First-principles data

BaTiO$_3$(100) [P4mm] on top of LaOF(001) [P4/nmm], fit 4 / r2SCAN+rVV10 with HSE06 band edges / hole barrier from BaTiO$_3$ into LaOF: 0.260 eV / electron barrier from LaOF into BaTiO$_3$: -2.85 eV
Na$_3$Sb(10-11) [P6$_3$/mmc] on top of RbI(100) [Fm-3m] / r2SCAN+rVV10 with HSE06 band edges / hole barrier from Na$_3$Sb into RbI: 3.29 eV / electron barrier from RbI into Na$_3$Sb: -0.432 eV
Mg$_3$NF$_3$(100) [Pm-3m] on top of CaSe(100) [Fm-3m] / r2SCAN+rVV10 with HSE06 band edges / hole barrier from Mg$_3$NF$_3$ into CaSe: -1.30 eV / electron barrier from CaSe into Mg$_3$NF$_3$: 1.34 eV
AlInAs$_2$(100) [P-4m2] [zincblende (110)] on top of TiCoSb(110) [F-43m] / r2SCAN+rVV10 with HSE06 band edges / hole barrier from AlInAs$_2$ into TiCoSb: -0.462 eV / electron barrier from TiCoSb into AlInAs$_2$: -0.464 eV
AgGaSe$_2$(110) [I-42d] on top of Si(111) [Fd-3m] / r2SCAN+rVV10 with HSE06 band edges / hole barrier from AgGaSe$_2$ into Si: -0.541 eV / electron barrier from Si into AgGaSe$_2$: -0.268 eV
F-43m SiC(110) on P-3m1 BaMg2P2(0001), fit 3 / r2SCAN+rVV10 with HSE06 band edges / hole barrier from SiC into BaMg$_2$P$_2$: -0.0744 eV / electron barrier from BaMg$_2$P$_2$ into SiC: 0.393 eV
SiO$_2$(001) [I-42d] on top of Ga$_2$O$_3$(10-11) [R-3c], fit 2 / r2SCAN+rVV10 with HSE06 band edges / hole barrier from SiO$_2$ into Ga$_2$O$_3$: -0.470 eV / electron barrier from Ga$_2$O$_3$ into SiO$_2$: 2.72 eV [measured: the interface of Ga2O3 with SiO2 (amorphous): conduction band offset 3.76 eV (SiO2's edge is the higher, film, ALD SiO2 on (-201) Ga2O3 crystal, Fowler-Nordheim tunnelling); the interface of SiO2 with Ga2O3: valence band offset 1.23 eV (Ga2O3's edge is the higher, ALD-deposited SiO2 film, XPS)]
KGa$_3$(112) [I-4m2] on top of Sr$_2$TiO$_4$(001) [I4/mmm] / r2SCAN+rVV10 with HSE06 band edges / hole barrier from KGa$_3$ into Sr$_2$TiO$_4$: 2.99 eV / electron barrier from Sr$_2$TiO$_4$ into KGa$_3$: -0.0277 eV
P-3m1 CaZn2As2(0001) on Cmcm KCuO2(010), fit 3 / r2SCAN+rVV10 with HSE06 band edges / hole barrier from CaZn$_2$As$_2$ into KCuO$_2$: 0.434 eV / electron barrier from KCuO$_2$ into CaZn$_2$As$_2$: -1.29 eV
GaGeTe(0001) [R-3m] on top of Ba$_2$ZrO$_4$(001) [I4/mmm] / r2SCAN+rVV10 with HSE06 band edges / hole barrier from GaGeTe into Ba$_2$ZrO$_4$: 0.624 eV / electron barrier from Ba$_2$ZrO$_4$ into GaGeTe: -3.18 eV
InS(100) [Pnnm] on top of Si(110) [Fd-3m], fit 3 / r2SCAN+rVV10 with HSE06 band edges / hole barrier from InS into Si: -1.40 eV / electron barrier from Si into InS: -0.631 eV
KTaO$_3$(100) [Pm-3m] on top of SrZnF$_4$(001) [I4$_1$/a] / r2SCAN+rVV10 with HSE06 band edges / hole barrier from KTaO$_3$ into SrZnF$_4$: 3.46 eV / electron barrier from SrZnF$_4$ into KTaO$_3$: -0.762 eV
CuBSe$_2$(101) [I-42d] on top of KZnF$_3$(110) [Pm-3m] / r2SCAN+rVV10 with HSE06 band edges / hole barrier from CuBSe$_2$ into KZnF$_3$: 4.00 eV / electron barrier from KZnF$_3$ into CuBSe$_2$: -0.0315 eV
GaAs(110) [F-43m] on top of KTaO$_3$(110) [Pm-3m] / r2SCAN+rVV10 with HSE06 band edges / hole barrier from GaAs into KTaO$_3$: 3.69 eV / electron barrier from KTaO$_3$ into GaAs: 1.57 eV
SrZnF$_4$(001) [I4$_1$/a] on top of Sr$_3$BiN(100) [Pm-3m] / r2SCAN+rVV10 with HSE06 band edges / hole barrier from SrZnF$_4$ into Sr$_3$BiN: -7.16 eV / electron barrier from Sr$_3$BiN into SrZnF$_4$: -0.230 eV
AuI(001) [P4$_2$/ncm] on top of Si(100) [Fd-3m] / r2SCAN+rVV10 with HSE06 band edges / hole barrier from AuI into Si: -0.593 eV / electron barrier from Si into AuI: 0.393 eV